DFT results

O-site C with added H close to the a-Al₂O₃/a-InGaZnO₄ interface (in the amorphous InGaZnO₄, 3.5 Å away from interface 2) was studied in HISS (remark: one site in one model; one charge is only metastable; the passivant doesn't stay bonded at the defect; includes a wider rearrangement of the stack; an unsure charge correction; the same calculation in HSE06 missed its lab check), where its (+5/+4) charge transition level above the VBM of amorphous InGaZnO₄ equals 4.99 eV.
C-on-O substitutional defect near the amorphous SiO₂/amorphous InGaZnO₄ heterointerface (in the amorphous InGaZnO₄, 2.2 Å away from interface 2) was studied in TASK (remark: one site in one model; a metastable level in HSE06; the glass itself may hold the carrier; includes a wider rearrangement of the stack; an unsure charge correction; the same calculation in HSE06 missed its lab check), where its (+3/+2) charge transition level above the VBM of amorphous InGaZnO₄ equals 0.35 eV.